P substituting for C (next to 3 Hf and 3 Zr) in Hf4Zr3C2N5 (Cm) (1 in 6) was studied in DFT-PBEsol, where its density of states within about 0.4 eV of the Fermi level equals 0.289 states/eV per atom.
The (001) facet of SrYO (strontium yttrium oxide) (#12) (film thickness 7.8 Å) was studied in HISS, where its theoretical band gap equals 0.0 eV.
The neutral V_K defect (site 2 of 3) in CsK3Au2Sb2 (cesium potassium gold antimonide) (#6) (cell size N_atoms = 32) was studied in B1WC, where its theoretical widest gap near the Fermi level equals 0.977 eV, its theoretical gap between filled and empty levels equals 0.438 eV, its net spin moment of the cell equals 1 μB and its largest spin moment on one atom equals 0.184 μB.
The (001) facet of Sc2TiO5 (scandium titanium oxide) (#63) (film thickness 20.0 Å) was studied in MACE-MPA-0 (machine-learned potential), where its surface energy equals 1.1 J/m2.
Within DFT-HSE06, intermetallic CoPtCu4(10-10) (#164) (film thickness 6.7 Å) is found to have a work function of 4.6 eV.
Within mTASK, the Rh_Mo defect in scheelite-type SrMoO4 (doped with 25% rhodium) is found to have a net spin moment of the cell of 1 μB and a largest spin moment on one atom of 0.450 μB.
ordered Cs0.5Na2.5Bi(11-20) (#156) (film thickness 5.4 Å) was studied in DFT-r2SCAN, where its theoretical band gap equals 0.3 eV.
Within PBEsol+DMFT, the Pt_Ru defect in intermetallic RuAl5 (#140) (1 of 8 replaced) is found to have a largest lasting moment of a d shell in the paramagnet of 0.056 μB and a largest instantaneous moment of a d shell of 1.358 μB.
Within DFT-PBEsol, intermetallic PtAu8(001) (#139) (film thickness 8.1 Å) is found to have a surface energy of 1.3 J/m2.
Within DFT-r2SCAN, Zr8In2C3N3 (#164) is found to have a lattice constant a of 3.323 Å and a lattice constant c of 25.51 Å.
Within HSE12s, the neutral V_Ga defect (3-fold site) in intermetallic Sr2Au3Ga6 (#157) (cell size N_atoms = 33) is found to have a density of states within about 0.4 eV of the Fermi level of 0.347 states/eV per atom.
Within r2SCAN+SOC, the (010) surface of Sr2PdAuIn4 (Amm2) (4.6 Å film) (remark: doubtful: it includes the strain energy of another functional's geometry) is found to have a surface energy of 0.9 J/m2.